First-principles data

Calculations on intermetallic Ta4W (I4/m, tetragonal) with DFT (PBEsol) yield a density of 17.50 g/cm³, an energy above competing phases of 0 meV/atom and a states at Fermi level of 1.05 per eV per atom.